Simulation summary

- GaGe2Te (space group P-3m1): r2SCAN+rVV10 volume 26.4 Å³ per atom
- Mg4InSbTe4 (space group P21): HSE06 volume 34.2 Å³ per atom
- Lu6CoV5O24 (space group I-4): r2SCAN+U volume 11.3 Å³ per atom
- Ba5Nb16O23F2 (space group I4/mmm): r2SCAN volume 13.7 Å³ per atom
- ZrAs2O5 (space group P-1): r2SCAN+rVV10 volume 14.1 Å³ per atom
- K2CdThS4 (space group P2/m): r2SCAN volume 26.6 Å³ per atom
- MgNiAs (space group F-43m): r2SCAN+rVV10 volume 15.6 Å³ per atom
- Ac2ThV2N6 (space group I4/mmm): r2SCAN volume 14.2 Å³ per atom